compound; symmetry; theory; result
Zr2CuAs3; #115; r²SCAN; "absorptive part of the interband relative permittivity at 0.5 eV 22; absorptive part of the interband relative permittivity at 0.75 eV 26; absorptive part of the interband relative permittivity at 1 eV 32; absorptive part of the interband relative permittivity at 1.25 eV 23; absorptive part of the interband relative permittivity at 1.5 eV 23; absorptive part of the interband relative permittivity at 2 eV 18"
Er2Pt; #62; r²SCAN; "absorptive part of the interband relative permittivity at 3 eV 8.1; absorptive part of the interband relative permittivity at 5 eV 8.8"